First-principles data

crystal; symmetry; case; method; remark; result
(0001) surface of β-Si₃N₄ with 6.0 OH and 6.0 NH groups per square nanometre; -; "reaction O-H* + MoCl5 → O-MoCl4* + HCl at a full inhibitor layer of (dimethylamino)trimethylsilane (bound by SiMe3(NMe2) + H* → SiC3H9* + C2H7N; 2.0 per nm²), in-plane cell area 1.50 nm²"; optB88-vdW//r2SCAN+rVV10; "not checked against measurements; from a constrained structure, not a true saddle; the slab has a lower form"; "E_TS relative to the separated reactants 1.39 eV; ΔE‡ (from the adsorbed state) 1.98 eV; E_TS(inhibited) − E_TS(uninhibited), each at its best site 1.41 eV"
bilayer of a-HfO₂ on top of a-Al₂O₃; -; "Hf atom (bonded to 6 O at 1.91 to 2.27 Å; 2.2 Å into the amorphous HfO2 from the interface) in a stack"; HSE06; one small model of the interface; ground-state intrinsic atomic orbital (IAO) charge on the hafnium atom 1.58 e
gas-phase reaction SiH3(hmds) → SiH3 + hmds; -; hmds: bis(trimethylsilyl)amido; a collision-limit estimate on CCSD(T)//PBE0-D3(BJ); not checked against measurements; "log10 of an upper bound on the high-pressure rate constant in s⁻¹ at 200 °C -30.0; log10 of an upper bound on the high-pressure rate constant in s⁻¹ at 300 °C -21.4; log10 of an upper bound on the high-pressure rate constant in s⁻¹ at 400 °C -15.3"
2×1 reconstruction of the clean Si(001) surface; -; "reaction BH3(g) → BH2* + H* (dissociative adsorption; BH2 goes to the As atom and H to the Si atom) at the two atoms of one dimer (bare Si and bare As), in-plane supercell area 2.36 nm²"; transition-state theory on RPBE//r2SCAN+rVV10; "r2SCAN+rVV10 missed its lab check on barriers; a barrierless path may exist; a higher saddle may lie on the way; the adsorbed state is at another site; the saddle may be that of another motion"; "log10(k/s⁻¹) from the adsorbed state at 400 °C 4.6; log10(k/s⁻¹) from the adsorbed state at 600 °C 6.5; log10(k/s⁻¹) from the adsorbed state at 800 °C 7.8; log10(k/s⁻¹) from the adsorbed state at 1000 °C 8.6"
Mo-doped Σ3 (112)[11̄0] symmetric tilt grain boundary of fcc Rh; -; 1 solute atom per 0.71 nm²; PBEsol; the same calculation in r2SCAN missed its lab check; solute binding energy at the most stable site relative to a substitutional site in bulk Rh, negative if bound 0.05 eV
dried amorphous SiO2, with strained, exposed Si and 1.4 free OH per nm²; -; C atom (bonded to 3 H, and to Si of the surface) of intact adsorbed AlMe3, coverage 0.69 per nm²; HSE06 ΔSCF on r2SCAN+rVV10 geometries; "not checked against measurements; one small patch, and a learned potential made the glass; the surface is metastable, as it has a lower form; partly dissociated, with a bond stretched by over 18%; at best metastable, as a reacted form is lower"; C 1s XPS chemical shift vs. gas-phase Al(CH3)3 (its C bonded to 3 H and Al) 1.07 eV
gas-phase formation of AlClF₂ and AlCl₂F from AlF₃ and AlCl₃ via ligand exchange; -; -; collision-limit rate theory on r2SCAN-D4//ωB97X-D3(BJ); "not checked against measurements; no saddle was found, and the real rate may be far lower; the pair may be trapped as a complex"; "upper bound on log10(k_∞/cm³ molecule⁻¹ s⁻¹) at 100 °C -9.5; upper bound on log10(k_∞/cm³ molecule⁻¹ s⁻¹) at 200 °C -9.5; upper bound on log10(k_∞/cm³ molecule⁻¹ s⁻¹) at 300 °C -9.4; upper bound on log10(k_∞/cm³ molecule⁻¹ s⁻¹) at 400 °C -9.4"
bare (0001) face of ruthenium; -; "reaction Ru(EtCp)2 → C14H17Ru* + H* (by C-H scission; Ru(EtCp)2 = bis(ethylcyclopentadienyl)ruthenium) at a full inhibitor layer of methanesulfonic acid (bound by MeSO3H → CH3SO3* + ½ H2; 5.7 per nm²), less one molecule per cell,, 10 Pa gas pressure, 1.57 nm² cell"; transition-state theory on rev-vdW-DF2//r2SCAN+rVV10; "not checked against measurements; assumes that the H is carried off; with estimated vibrations"; "log₁₀ of the net reaction rate per surface site (s⁻¹) at 150 °C, side reactions ignored -9.8; log₁₀ of the net reaction rate per surface site (s⁻¹) at 250 °C, side reactions ignored -8.2; log₁₀ of the net reaction rate per surface site (s⁻¹) at 350 °C, side reactions ignored -7.1"
gas-phase ion-pair formation e⁻ + FeCpEt(CO) → FeCpEt⁻ + CO⁺ + e⁻; -; -; B2GP-PLYP-D3(BJ)//ωB97X-D3(BJ); "not checked against measurements; the double hybrid and the other functionals disagree; a ground state's spin is unsure; spin-contaminated; an electronic state is unsure"; reaction threshold energy from thermochemistry at 0 K 15.67 eV
amorphous InGaZnO4 of low density (4.75 g/cm³); -; Ga atom (bonded to 4 O at 1.81 to 1.93 Å), defect-free, quenched sample 4; HSE06 on r2SCAN geometries; "such values missed their lab check; a learned potential made the glass"; gallium-71 quadrupolar coupling C_Q 27.8 MHz
[In(C₇H₃NO₄)(H₂O)₄]+ in water; -; "pentagonal bipyramidal, singlet, ligand bound by 2 carboxyl O and 1 ring N; ligand, in any protonation state: dipicolinate"; B3LYP-D4/C-PCM with no outer waters; -; "d(O–H) of the most positively charged hydrogen 0.973 Å; zero-point energy 511.9 kJ mol⁻¹; ligancy of In 7"
Ag; Fm3̄m; O–vacancy complex, exposed to H₂O and H₂ at 1 bar each, equilibrium vacancy population, compound formation suppressed; RPBE on rescaled r2SCAN geometries; not checked against measurements; "log10 of the oxygen solubility (atoms per host atom) at 100 °C -40.5; log10 of the oxygen solubility (atoms per host atom) at 400 °C -22.6; log10 of the oxygen solubility (atoms per host atom) at 800 °C -14.2"
amorphous ternary oxide containing indium and zinc in a mole ratio of 1 to 2; -; "O atom (neighbours In at 2.09 Å (which has 5 O), In at 2.10 Å (6 O), Zn at 2.15 Å (5 O), Zn at 2.15 Å (4 O); 2.5 Å from the defect) at interstitial H (charge -1; as H on metal; nearest metals Zn at 1.7 Å, Zn at 1.7 Å, Zn at 1.8 Å, Zn at 2.8 Å and In at 3.2 Å)"; r2SCAN; "such values missed their lab check; a learned potential made the glass; it may ionize in a larger cell; usually not the lowest form at this charge"; "¹⁷O quadrupole coupling C_Q (eQV_zz/h) -3.68 MHz; asymmetry parameter η of the electric field gradient tensor 0.23"
gas-phase dissociative electron attachment e⁻ + NiCp(allyl) → NiCp⁻ + allyl; -; -; ωB97M-V//ωB97X-D3(BJ); "not checked against measurements; a ground state's spin is unsure"; reaction threshold energy from thermochemistry at 0 K 2.21 eV
MoSi₂; I4/mmm; Na_Si defect, Δμ_i ≤ 0 and vacancy E_f ≥ 0 as the only bounds on the rich limits, no limits from other compounds; r2SCAN; "not checked against measurements; may not be converged with the cell's size"; "Na impurity formation energy in the Mo-rich limit, referenced to bulk Na 2.66 eV; Na impurity formation energy in the Si-rich limit, referenced to bulk Na 3.36 eV"
bare Mo(110); -; "Mo atom (in Cl2Mo; bonded to 2 Cl, and to 4 Mo of the surface) of the adsorbed product of the step MoCl3* → MoCl2* + Cl* (earlier: MoCl5 dissociates at its bond to Cl, then the fragment gives Cl to the face), coverage 0.89 per nm²"; PBEsol ΔSCF on r2SCAN+rVV10 geometries; "not checked against measurements; the product may have lower forms; less sure for a transition metal in a compound"; Mo 3d5/2 core-level shift vs. Mo bonded to 6 C in gaseous molybdenum hexacarbonyl (adsorbate-free surface work function added) -2.64 eV
isolated neutral Fe–Au atom pair; -; pair energy minus the sum of the isolated-atom energies, lowest state found; scalar-relativistic PBE0; not checked against measurements; "interatomic potential energy U(r) at r = 0.35 Å 7384.2 eV; interatomic potential energy U(r) at r = 0.4 Å 5005.4 eV; interatomic potential energy U(r) at r = 0.45 Å 3514.5 eV; interatomic potential energy U(r) at r = 0.5 Å 2535.6 eV; interatomic potential energy U(r) at r = 0.6 Å 1366.4 eV; interatomic potential energy U(r) at r = 0.7 Å 749.6 eV"
W5Si3; I4/mcm; 0.2 at.% excess Si; r2SCAN + dilute-defect thermodynamics; this method missed its lab check on diffusion in compounds; "effective activation energy of Si vacancy diffusion along the c axis at 300 °C (formation + migration) 2.82 eV; effective activation energy of W vacancy diffusion along the c axis at 300 °C (formation + migration) 3.00 eV; Q_eff (Si interstitial, ∥ c, 300 °C), formation plus migration 4.70 eV"
anatase (TiO₂)_8 containing 4 substitutional Ce at Ti positions; -; 1 SQS cell, stress = 0; HSE06 on r2SCAN+rVV10 geometries; "the same calculation in r2SCAN+rVV10 missed its lab check; the rutile cell is partly reconstructed; the anatase cell is probably only metastable; the anatase cell is partly reconstructed; these methods wrongly put other TiO2 phases below rutile"; energy relative to rutile -1.0 meV per formula unit
Ge dangling bond (backed by two Ge and one O) with added OH near the interface of SiO2 on Ge(001); -; at a depth of 0.6 Å in the Ge from interface 1; HSE06; one site in one model; spin-only total magnetic moment of the supercell, charge state 0 0.00 μB
hydroxylated α-Al2O3(0001), with 15.3 bridging OH per nm²; -; "band of the O-H stretch of hydrogen-bonded OH bonded to two Al and Hf (the higher in wavenumber of 2 such; one mode per cell) at the reacting site after the step O-HfCl3* + H2O → O-HfCl2(OH)* + HCl (earlier: HfCl4 binds at O-H and loses Cl as HCl), 1.4 nm² cell"; PBEsol; the product may have lower forms; mean length of the bonds involved in the stretch 1.000 Å
gaseous CuCl(CO)⁻; -; doublet, anion of: carbonylchlorocopper; ωB97X-D3(BJ); -; "Hirshfeld charge on Cu 0.11 e; Hirshfeld charge on Cl -0.56 e; CO ligand charge (Hirshfeld) -0.56 e; spin population (Hirshfeld) of the copper atom 0.22; spin population (Hirshfeld) of the chlorine atom 0.02; Hirshfeld spin density on the CO ligand 0.76"
diamond-cubic Ge; Fd-3m; Zn on Ge's site, charge -2, no free-carrier scattering, 1e20 defects/cm³; PBEsol (partly with r2SCAN force constants) + T-matrix and Boltzmann transport; "the same calculation in r2SCAN missed its lab check on dopants that give free carriers; the host's gap nearly or wholly closes in this functional; sensitive to a small gap between the defect's levels"; "average phonon-defect relaxation rate 1/τ at 0.5 THz, mass mismatch only 0.00014 ns⁻¹; average phonon-defect relaxation rate 1/τ at 1 THz, mass mismatch only 0.0026 ns⁻¹; average phonon-defect relaxation rate 1/τ at 1.5 THz, mass mismatch only 0.023 ns⁻¹; average phonon-defect relaxation rate 1/τ at 2 THz, mass mismatch only 0.19 ns⁻¹; average phonon-defect relaxation rate 1/τ at 3 THz, mass mismatch only 0.39 ns⁻¹; average phonon-defect relaxation rate 1/τ at 4 THz, mass mismatch only 0.090 ns⁻¹"
tetragonal P42/nmc Hf₀.₅Zr₀.₅O₂ with Si substituting 6.25% of the cations; -; in-plane cell vectors of the polar phase's (111) plane scaled by 0% biaxial strain, own orientation of lowest energy, one special quasi-random Hf₁₅Zr₁₅Si₂O₆₄ cell; r2SCAN; "the same calculation in r2SCAN+rVV10 missed its lab check; the tetragonal cell is distorted, and is tetragonal only on average"; energy above the polar Pca2_1 film -18.5 meV per formula unit
4H-SiC; -; Cᵢ defect, 4H polytype, charge +2, on the C site with 4 Si at 1.89 Å, atom: Si with 4 C at 1.84 to 1.89 Å, 1.9 Å from the defect; r2SCAN ΔSCF; "such values missed their lab check; the frozen core may make Si's shifts 10 to 20% too large"; "Si 2p core-level shift relative to the same site in the perfect crystal 1.27 eV; Si 2p binding energy minus its site-averaged value in the defect-free lattice 1.25 eV; initial-state contribution to the Si 2p core-level shift relative to the same site in the perfect crystal 1.29 eV; final-state contribution to the Si 2p core-level shift relative to the same site in the perfect crystal -0.02 eV"
a-In-Ga-Zn-O (In:Ga:Zn = 5:1:3) containing an H_i defect; -; -; HSE06 (relaxed in HSE06) + transition-state theory with r2SCAN prefactors; "a learned potential made the glass; the activation energy is too high, to judge by measurements"; standard deviation over samples of the activation energy of the defect's diffusivity at charge +1, 100 to 400 °C 0.21 eV
wurtzite-structure GaN containing 8.33 at.% lithium and 8.33 at.% niobium relative to total cations; -; no applied stress, one SQS realization with cell contents Ga₄₀Li₄Nb₄N₄₈, uniformly poled (one domain); r2SCAN; not checked against measurements; "piezoelectric stress constant e33 0.74 C/m²; piezoelectric stress constant e31 -0.41 C/m²; piezoelectric stress constant e15 -0.20 C/m²; effective e31 of a clamped film -0.64 C/m²"
gas-phase dissociative ionization e⁻ + LaMe2 → LaMe⁺ + CH3 + 2 e⁻; -; -; PBE0-D3(BJ)//ωB97X-D3(BJ); not checked against measurements; reaction threshold energy from thermochemistry at 0 K 7.91 eV
acetylacetone (enol) adsorbed on a free monolayer of h-BN; -; coverage 0.74 per nm², intact; RPBE-D3//r2SCAN+rVV10; not checked against measurements; E_slab+ads − E_slab − E_ads,free -0.47 eV
bare W(110); -; "reaction [C3H7O]* + Mo(CO)6 → [C3H7O]Mo(CO)5* + CO at a full inhibitor layer of isopropanol (bound by iPrOH → C3H7O* + ½ H2; 4.0 per nm²), less one molecule per cell,, 1.48 nm² cell"; optB88-vdW//r2SCAN+rVV10; "not checked against measurements; other bonds change too"; "reaction energy to the adsorbed products, relative to the separated reactants -2.64 eV; net reaction energy with reactants and products at infinite separation -2.49 eV"
an O vacancy holding one H in amorphous Ga2O3; -; charge -1, with H bonded to Ga at 1.60 Å, Ga at 2.13 Å, and 2.39 Å from the nearest O; r2SCAN; "a learned potential made the glass; this method's wavenumbers just missed their lab check"; "highest harmonic vibrational frequency of H 1772 cm^-1; QTAIM charge of H -0.47 e"
InAs (F-43m) with C on 3.12% of the In sites (5.6×10²⁰ cm⁻³); -; periodic array of neutral dopants, at the undoped r2SCAN+rVV10 lattice, no spin-orbit coupling; LAK on r2SCAN geometries; "not checked against measurements; its carriers are neither clearly free nor bound; the conduction band edge is ill-defined"; "shift with doping of the lowest-lying state of the split conduction band minimum (CBM) -0.506 eV; unfolding weight of the lowest-energy CBM sublevel 60 %; conduction band edge shift ΔE_c on doping (second-lowest split level) 0.564 eV; spectral weight carried by the second-lowest level arising from the conduction-band-edge splitting 33 %"